DFT results

PBEsol ΔSCF on r2SCAN+rVV10 geometries gives a C atom (bonded to 2 H and 2 C; one of 2 alike) of intact adsorbed BuSH on pristine Co(0001) (adsorbate coverage of 1.19 per nm²) (remark: not checked against measurements; at best metastable, as a reacted form is lower; the hole is probably overscreened in this small cell) a core-level C 1s binding-energy shift (relative to C bonded to 2 H and 2 C in gaseous BuSH, the lower in binding energy of 2 such, after adding the adsorbate-free surface's work function) of -0.67 eV.